| Formula | Symmetry | System | Theory | Remark | Result |
|---|---|---|---|---|---|
| YSc2InN4 | C2/m | - | SCAN | doubtful: it includes the strain energy of another functional's geometry | formation energy -1.55 eV per atom |
| La2OSe2 | Cmc21 | (110) surface, 12.0 Å film | PBEsol+D3(BJ) | - | computed Eg^dir 1.629 eV |
| (100)-oriented HfTi2Ga2 surface | P4/mbm | 10.8 Å film | DFT (r2SCAN) | - | nearest-neighbor distance averaged over all atoms 2.654 angstrom; geometric slab thickness excluding atomic radii 9.540 angstrom; minimum interatomic distance 2.549 angstrom |
| ordered W0.75Mo0.25Se0.5Te1.5 | P3m1 | neutral helium interstitial defect, 36-atom cell, from the pure elements | hybrid DFT (HSE06) | doubtful: it includes the strain energy of another functional's geometry | formation energy E_f 0.63 eV |
| Hf6GaBi2 | P-62m | - | DFT (r2SCAN) | - | unit-cell parameter a 7.594 angstrom; lattice parameter c 3.954 angstrom; calculated density 13.11 g cm⁻³; nearest-neighbor distance averaged over all atoms 2.836 angstrom; minimum interatomic distance 2.674 angstrom |
| ordered MoSe1.25Te0.75 | P1 | iodine incorporated on the tellurium sublattice (site 1 of 3), 1 in 6 | DFT (LDA) | doubtful: it includes the strain energy of another functional's geometry | energy of substitution 0.55 eV |
| NbW3S5Se3 | P3m1 | neutral W vacancy (site 3 of 3), 36-atom cell, from the pure elements | rev-vdW-DF2 | - | formation energy E_f 5.12 eV |
| SrAg2Zn | R3m | neutral hydrogen interstitial defect, 32-atom cell | MVS | - | mean density of states in a window of roughly ±0.4 eV centred on EF 0.430 states/eV per atom |
| (001)-oriented CrAl2 surface | I41/amd | 17.3 Å film | DFT-PBEsol | - | γ_surf 1.80 J/m² |
| Zr6B2CS3 | P-1 | neutral hydrogen interstitial defect, 36-atom cell, from the pure elements | hybrid DFT (HSE06) | doubtful: it includes the strain energy of another functional's geometry | formation energy E_f 0.23 eV |
| ordered Sn0.4Ge0.6 | C2/m | - | SG4 | - | mean density of states in a window of roughly ±0.4 eV centred on EF 0.130 states/eV per atom |
| Ti2IrRh | Cmcm | (001) surface, 8.5 Å film | BEEF-vdW | doubtful: it includes the strain energy of another functional's geometry | γ_surf 2.12 J/m² |